First-principles data

HSE gives the (10-10) surface of V4Au2CN (P-3m1) (12.6 Å film) a density of states within about 0.2 eV of the Fermi level of 0.552 states/eV per atom.

HSE gives the (111) surface of CuSn2 (Fm-3m) (11.1 Å film) a work function of 4.16 eV.

r²SCAN gives a (100)-oriented surface of Ag2 Ge1 Mg1 Te4 (I-42m, No. 121) (film thickness 12.7 Å) a computed band gap of 0.47 eV.

r²SCAN gives La3Au3Al4Ga2 (Cm) a volume of 22.5 Å³/atom.

HISS predicts that a film, in (10-10) orientation, of Ta1 W6 (~10 Å slab cut parallel to {541} of the cubic parent structure, with Nb occupying the outermost W sites) has a computed band gap of 0.00 eV.

r2SCAN+rVV10 predicts that the point defect Sn_Bi in Bi1 Cu2 La5 (I4/mcm, No. 140) (substituted fraction x = 1/4) has a substitution energy of 0.35 eV.

rVV10 predicts that a two-dimensional crystal of Hf3 S4 Se4 Ti1 (Pm, No. 6) (2-layer slab) has a computed smallest direct gap of 0.332 eV.

r2SCAN+SOC gives Zr substituting for Bi in Y2BiO2 (I4/mmm) (1 in 5) (remark: doubtful: it includes the strain energy of another functional's geometry) a substitution energy of 2.64 eV.

rMS-RPBEl gives Co1 Ir3 La2 (R-3m, No. 166) (remark: doubtful: it includes the strain energy of another functional's geometry) an energy of mixing from LaIr2 and LaCo2 in the Fd-3m structure of -13.14 meV/atom.

HSE predicts that Fe5 Mn1 Ni4 (Pmmm, No. 47) has a magnetic moment of 2.23 μB/atom.

B3PW91 gives a neutral O interstitial in LiLuS2 (R-3m) (28-atom cell) a computed widest gap near the Fermi level of 3.443 eV and a computed gap between filled and empty levels of 3.443 eV.

GGA-PBEsol predicts that a (001)-oriented surface of Al1 Y2 (Pnma, No. 62) (film thickness 14.1 Å) has a work function of 3.41 eV.